Task: estimate the r²SCAN result for a Te-on-Sb substitution (site 4 of 6) in GaIn₅Sb₆ [Cm, monoclinic] (1 in 18) (remark: doubtful).
Answer: energy of substitution -0.16 eV

Task: estimate the r²SCAN result for KCO2H [Cmcm].
Answer: unit-cell parameter a 5.894 angstrom, b lattice parameter 6.749 angstrom, lattice parameter c 6.883 angstrom, ρ_calc 2.041 g/cc, average nearest-neighbor distance 1.509 angstrom and shortest interatomic contact 1.108 angstrom

Q: What does GFN1-xTB (tight binding) give for Ge₁₀Si₅C [P1, triclinic]?
A: The DOS near E_F (about ±0.4 eV) is 0.098 states/eV per atom.

Task: estimate the AK13 result for GaAlHgSe₂ [C2/m, monoclinic].
Answer: computed E_gap 2.47 eV